Simulation summary

Task: estimate the r2SCAN result for Ga2Ti6C in P4/mmm.
Answer: electric field gradient Vzz at Ga -0.21 ×10²¹ V/m², ηQ(Ga) 0.00, unsigned quadrupole coupling constant (QCC) of Ga 0.864 MHz, highest Ga NQR frequency 0.432 MHz, electric field gradient Vzz at C 0.22 ×10²¹ V/m² and ηQ(C) 0.00

Q: What does r2SCAN give for CrPd9Al2 in P4/mmm?
A: The electric field gradient Vzz at Cr is 1.04 ×10²¹ V/m², the ηQ(Cr) is 0.00, the unsigned quadrupole coupling constant (QCC) of Cr is 3.78 MHz, the highest Cr NQR frequency is 1.89 MHz, the electric field gradient Vzz at Al is -0.07 ×10²¹ V/m² and the ηQ(Al) is 0.00.

Q: What does r2SCAN+rVV10 give for RaSn2O4H2 in P21/m?
A: The electric field gradient Vzz at Ra is -22.3 ×10²¹ V/m² and the ηQ(Ra) is 0.61.

Q: What does r2SCAN+rVV10 give for MoRb2S4 in Pnma?
A: The electric field gradient Vzz at Mo is 1.23 ×10²¹ V/m², the ηQ(Mo) is 0.50, the unsigned quadrupole coupling constant (QCC) of Mo is 0.653 MHz and the highest Mo NQR frequency is 0.188 MHz.

Task: estimate the r2SCAN+rVV10 result for RuLiRbCl6 in P312.
Answer: electric field gradient Vzz at Cl 17.7 ×10²¹ V/m², ηQ(Cl) 0.21, unsigned quadrupole coupling constant (QCC) of Cl 35.0 MHz and highest Cl NQR frequency 17.6 MHz

Task: estimate the r2SCAN result for Sc8CoAu2 in C2/m.
Answer: electric field gradient Vzz at Co -2.93 ×10²¹ V/m², ηQ(Co) 0.53, unsigned quadrupole coupling constant (QCC) of Co 29.8 MHz and highest Co NQR frequency 6.19 MHz

Q: What does r2SCAN give for BiCuNi in P4/nmm?
A: The electric field gradient Vzz at Ni is 1.79 ×10²¹ V/m², the ηQ(Ni) is 0.00, the unsigned quadrupole coupling constant (QCC) of Ni is 7.02 MHz, the highest Ni NQR frequency is 3.51 MHz, the electric field gradient Vzz at Cu is -0.07 ×10²¹ V/m² and the ηQ(Cu) is 0.00.

Q: What does r2SCAN give for GaNi2Ca2C in Immm?
A: The electric field gradient Vzz at Ca is 2.81 ×10²¹ V/m², the ηQ(Ca) is 0.43, the unsigned quadrupole coupling constant (QCC) of Ca is 2.77 MHz, the highest Ca NQR frequency is 0.583 MHz, the electric field gradient Vzz at Ni is -3.88 ×10²¹ V/m² and the ηQ(Ni) is 0.25.